[DFT (r2SCAN)] Li7SbAs4 (C2/c, monoclinic): average QTAIM atomic volume of Li = 3.9 Å³, average QTAIM atomic volume of Sb = 26.2 Å³, average QTAIM atomic volume of As = 44.7 Å³
[r2SCAN+U] GdTi2O5 (Pbam, orthorhombic): average QTAIM atomic volume of Gd = 14.5 Å³, average QTAIM atomic volume of Ti = 7.6 Å³, average QTAIM atomic volume of O = 13.2 Å³
[DFT (r2SCAN)] Ba3TmRu2O9 (P6_3/mmc, hexagonal): average QTAIM atomic volume of Ba = 22.5 Å³, average QTAIM atomic volume of Tm = 11.6 Å³, average QTAIM atomic volume of Ru = 9.9 Å³, average QTAIM atomic volume of O = 12.9 Å³
[DFT (r2SCAN)] Y2ZnGe2 (C2/m, monoclinic): average QTAIM atomic volume of Y = 17.1 Å³, average QTAIM atomic volume of Zn = 17.4 Å³, average QTAIM atomic volume of Ge = 26.7 Å³
[r2SCAN+rVV10] Cm(H2PO2)3·H2O (P-1, triclinic): mean atomic basin volume of curium from Bader analysis = 16.3 Å³, average QTAIM atomic volume of H = 8.1 Å³, average QTAIM atomic volume of P = 4.7 Å³, average QTAIM atomic volume of O = 16.1 Å³
[r2SCAN+rVV10] RbPuTe4 (P4/nbm): average QTAIM atomic volume of Rb = 29.9 Å³, average QTAIM atomic volume of Pu = 22.5 Å³, average QTAIM atomic volume of Te = 40.7 Å³
[r2SCAN+U] Zn2CrO4 (Imma, orthorhombic): average QTAIM atomic volume of Zn = 9.5 Å³, average QTAIM atomic volume of Cr = 6.9 Å³, average QTAIM atomic volume of O = 11.7 Å³
[DFT (r2SCAN)] BaCaZn2Si2 (P-3m1): average QTAIM atomic volume of Ba = 28.2 Å³, average QTAIM atomic volume of Ca = 14.2 Å³, average QTAIM atomic volume of Zn = 20.3 Å³, average QTAIM atomic volume of Si = 29.8 Å³
[r2SCAN+rVV10] PrNpO2I2 (P4mm, tetragonal): average QTAIM atomic volume of Pr = 18.6 Å³, average QTAIM atomic volume of Np = 20.2 Å³, average QTAIM atomic volume of O = 12.8 Å³, average QTAIM atomic volume of I = 43.7 Å³
[DFT (r2SCAN)] La5Ge2As (I4/mcm, tetragonal): average QTAIM atomic volume of La = 26.9 Å³, average QTAIM atomic volume of Ge = 30.1 Å³, average QTAIM atomic volume of As = 35.0 Å³
[r2SCAN+rVV10] C19H15NO4 (P-1, triclinic): average QTAIM atomic volume of C = 9.2 Å³, average QTAIM atomic volume of H = 6.0 Å³, average QTAIM atomic volume of O = 17.2 Å³, average QTAIM atomic volume of N = 11.2 Å³
[DFT (r2SCAN)] Ti2Ni2InBi (I-42d, tetragonal): average QTAIM atomic volume of Ti = 11.7 Å³, average QTAIM atomic volume of Ni = 17.3 Å³, average QTAIM atomic volume of In = 22.0 Å³, average QTAIM atomic volume of Bi = 26.7 Å³
[DFT (r2SCAN)] LaScAgZn (F-43m, cubic): average QTAIM atomic volume of La = 23.2 Å³, average QTAIM atomic volume of Sc = 14.6 Å³, average QTAIM atomic volume of Ag = 29.5 Å³, average QTAIM atomic volume of Zn = 26.9 Å³
[DFT (r2SCAN)] Na6BaO4 (P4_2/nmc, tetragonal): average QTAIM atomic volume of Na = 9.6 Å³, average QTAIM atomic volume of Ba = 29.6 Å³, average QTAIM atomic volume of O = 23.4 Å³
[r2SCAN+rVV10] C22H20Br2N4O6S2 (P-1, triclinic): average QTAIM atomic volume of C = 10.7 Å³, average QTAIM atomic volume of H = 5.3 Å³, average QTAIM atomic volume of O = 17.7 Å³, average QTAIM atomic volume of N = 13.2 Å³, average QTAIM atomic volume of S = 5.5 Å³, average QTAIM atomic volume of Br = 32.4 Å³
[DFT (r2SCAN)] CuAu8Sn2 (Immm, orthorhombic): average QTAIM atomic volume of Cu = 10.9 Å³, average QTAIM atomic volume of Au = 19.9 Å³, average QTAIM atomic volume of Sn = 19.0 Å³
[r2SCAN+U] Ti3O5 (Cmc21): average QTAIM atomic volume of Ti = 7.9 Å³, average QTAIM atomic volume of O = 14.2 Å³
[DFT (r2SCAN)] K2TlF5 (Pnma, orthorhombic): average QTAIM atomic volume of K = 18.1 Å³, average QTAIM atomic volume of Tl = 14.6 Å³, average QTAIM atomic volume of F = 15.0 Å³
[DFT (r2SCAN)] In3Al13S21 (Cm, monoclinic): average QTAIM atomic volume of In = 33.4 Å³, average QTAIM atomic volume of Al = 5.2 Å³, average QTAIM atomic volume of S = 33.0 Å³
[DFT (r2SCAN)] Ti3Sn (Pm-3m, cubic): average QTAIM atomic volume of Ti = 14.8 Å³, average QTAIM atomic volume of Sn = 29.2 Å³
[DFT (r2SCAN)] Sc4Se5S (C2/m): average QTAIM atomic volume of Sc = 10.7 Å³, average QTAIM atomic volume of Se = 33.7 Å³, average QTAIM atomic volume of S = 26.9 Å³
[DFT (r2SCAN)] LaFeAl3 (Pm-3m, cubic): average QTAIM atomic volume of La = 23.8 Å³, average QTAIM atomic volume of Fe = 32.7 Å³, average QTAIM atomic volume of Al = 13.3 Å³
[r2SCAN+rVV10] Ca2(CN2)I2 (C2/m, monoclinic): average QTAIM atomic volume of Ca = 13.9 Å³, average QTAIM atomic volume of C = 6.6 Å³, average QTAIM atomic volume of N = 18.0 Å³, average QTAIM atomic volume of I = 52.9 Å³
[DFT (r2SCAN)] CuSiP2 (I-42d, tetragonal): average QTAIM atomic volume of Cu = 13.8 Å³, average QTAIM atomic volume of Si = 9.3 Å³, average QTAIM atomic volume of P = 23.9 Å³